DFT results

MnNiO<sub>8</sub>P<sub>2</sub> in P2<sub>1</sub>/m
functional: r2SCAN+U
hole effective mass along the b axis: 3.6 mₑ
hole effective mass along [101]: 6.1 mₑ
m<sub>h</sub> at 24° to [100]: 32 mₑ

F<sub>6</sub>GaPbTl in P312
functional: r²SCAN
ab-plane hole mass: 3.7 mₑ
hole effective mass along c: 2.6 mₑ

As<sub>2</sub>Co<sub>2</sub>O<sub>5</sub> in P-1
functional: r2SCAN+U
m<sub>h</sub>* (11° from b): 7.1 mₑ
hole effective mass at 29° from [11−1]: 14 mₑ
hole effective mass at 18° from [1−11]: 22 mₑ

C24H28Co2 in P-1
functional: r2SCAN+rVV10
hole effective mass at 11° from [10−1]: 8.8 mₑ

F<sub>8</sub>In<sub>2</sub>MoNa in C2/m
functional: r2SCAN+U
hole effective mass along the b axis: 2.5 mₑ
hole effective mass along c: 4.4 mₑ
hole effective mass perpendicular to the bc plane: 7.5 mₑ

Ba<sub>2</sub>CeO<sub>6</sub>Ti in C2/m
functional: r²SCAN
effective hole mass along a direction tilted 7° from the normal to the b–c plane: 2.5 mₑ
hole effective mass at 7° from the c axis: 2.7 mₑ
hole effective mass along the b axis: 2.7 mₑ

GaLi<sub>3</sub>O<sub>6</sub>Rh<sub>2</sub> in C2/m
functional: r²SCAN
m<sub>h</sub> at 4° to [100]: 3.0 mₑ
hole effective mass along the b axis: 3.9 mₑ
effective hole mass along a direction tilted 4° from the normal to the a–b plane: 18 mₑ

LaSTeTl in R-3m
functional: r2SCAN+rVV10
ab-plane hole mass: 0.55 mₑ
hole effective mass along c: 0.58 mₑ

CuS<sub>4</sub>SnTl<sub>2</sub> in I-4
functional: r2SCAN+rVV10
ab-plane hole mass: 1.1 mₑ
hole effective mass along c: 3.6 mₑ

BaRh<sub>4</sub>S<sub>8</sub> in C2/m
functional: r²SCAN
hole effective mass at 2° from [10−1]: 1.6 mₑ
hole effective mass at 21° from [101]: 2.3 mₑ
hole effective mass along the b axis: 2.7 mₑ

Ba<sub>2</sub>ClF<sub>7</sub>Zn<sub>2</sub> in P2<sub>1</sub>/m
functional: r²SCAN
hole effective mass along c: 1.0 mₑ
hole effective mass along the b axis: 8.0 mₑ

C<sub>15</sub>H<sub>17</sub>NO<sub>4</sub> in P-1
functional: r2SCAN+rVV10
hole effective mass along a: 3.9 mₑ

CsMgSe<sub>3</sub>Y in P2<sub>1</sub>/m
functional: r2SCAN+rVV10
m<sub>h</sub> at 3° to [100]: 0.74 mₑ
hole effective mass along the b axis: 1.5 mₑ
effective hole mass along a direction tilted 3° from the normal to the a–b plane: 9.4 mₑ

monoclinic CdCs<sub>2</sub>I<sub>4</sub> in P2<sub>1</sub>/m
functional: r2SCAN+rVV10
hole effective mass along the b axis: 0.32 mₑ
m<sub>h</sub> at 5° to [100]: 6.2 mₑ
effective hole mass along a direction tilted 5° from the normal to the a–b plane: 12 mₑ

CdGa<sub>4</sub>MgS<sub>8</sub> in P-4
functional: r²SCAN
ab-plane hole mass: 1.6 mₑ
hole effective mass along c: 1.6 mₑ

C<sub>4</sub>H<sub>14</sub>F<sub>5</sub>N<sub>2</sub>Sc in Ibam
functional: r2SCAN+rVV10
hole effective mass along a: 2.6 mₑ
hole effective mass along c: 14 mₑ
hole effective mass along the b axis: 15 mₑ

Be<sub>2</sub>Br<sub>6</sub>HgRb<sub>2</sub> in P-1
functional: r2SCAN+rVV10
hole effective mass at 8° from [110]: 2.6 mₑ
hole effective mass at 13° from [1−10]: 3.9 mₑ
effective hole mass along a direction tilted 10° from the normal to the a–b plane: 11 mₑ

Ba<sub>3</sub>CoO<sub>9</sub>Sb<sub>2</sub> in P-3m1
functional: r2SCAN+U
ab-plane hole mass: 5.3 mₑ

Ho<sub>2</sub>Rb<sub>3</sub>SbTe<sub>6</sub> in C2/m
functional: r2SCAN+rVV10
hole effective mass along the b axis: 0.79 mₑ
hole effective mass along a: 0.79 mₑ
effective hole mass along the ab-plane normal: 13 mₑ

AlFeH<sub>6</sub>K in P312
functional: r²SCAN
ab-plane hole mass: 8.3 mₑ

Br<sub>4</sub>NaNbO in C2
functional: r2SCAN+rVV10
hole effective mass along c: 0.87 mₑ
hole effective mass along the b axis: 13 mₑ
hole effective mass perpendicular to the bc plane: 15 mₑ

C10H10F2O6 in P-1
functional: r2SCAN+rVV10
m<sub>h</sub> at 18° to [100]: 4.9 mₑ
m<sub>h</sub>* (18° from b): 7.8 mₑ
effective hole mass along a direction tilted 10° from the normal to the a–b plane: 15 mₑ

InLiSe<sub>2</sub> in R-3m
functional: r²SCAN
ab-plane hole mass: 0.54 mₑ
hole effective mass along c: 1.4 mₑ

CaNaO<sub>4</sub>V in Cmcm
functional: r²SCAN
hole effective mass along a: 1.9 mₑ
hole effective mass along the b axis: 4.7 mₑ
hole effective mass along c: 8.3 mₑ

AuO<sub>2</sub>RbTl<sub>2</sub> in Pnnm
functional: r2SCAN+rVV10
hole effective mass along a: 2.2 mₑ
hole effective mass along the b axis: 2.3 mₑ
hole effective mass along c: 2.3 mₑ

Ba<sub>2</sub>Cd<sub>2</sub>Cu<sub>2</sub>S<sub>5</sub> in C2/m
functional: r²SCAN
effective hole mass along a direction tilted 6° from the normal to the a–b plane: 0.53 mₑ
hole effective mass along the b axis: 1.1 mₑ
m<sub>h</sub> at 6° to [100]: 5.2 mₑ

Cl<sub>9</sub>Cr<sub>2</sub>LiTl<sub>3</sub> in P-3m1
functional: r2SCAN+U
ab-plane hole mass: 2.9 mₑ
hole effective mass along c: 2.8 mₑ

FeNa<sub>2</sub>O<sub>4</sub>Sn in P2/m
functional: r2SCAN+U
hole effective mass along the b axis: 8.3 mₑ
m<sub>h</sub> at 7° to [100]: 17 mₑ

Ag2CO3 in C2/c
functional: r²SCAN
m<sub>h</sub> at 2° to [100]: 0.83 mₑ
hole effective mass along the b axis: 1.9 mₑ
effective hole mass along a direction tilted 2° from the normal to the a–b plane: 41 mₑ

Tl2Ag2TiSe4 in C222
functional: r2SCAN+rVV10
hole effective mass along a: 0.37 mₑ
hole effective mass along c: 0.41 mₑ

ClFr<sub>2</sub>I in R-3m
functional: r2SCAN+rVV10
ab-plane hole mass: 4.8 mₑ
hole effective mass along c: 27 mₑ

Sr4Ta2O9 in P21/c
functional: r²SCAN
m<sub>h</sub> at 4° to [100]: 5.0 mₑ
hole effective mass along the b axis: 6.0 mₑ
effective hole mass along a direction tilted 4° from the normal to the a–b plane: 9.4 mₑ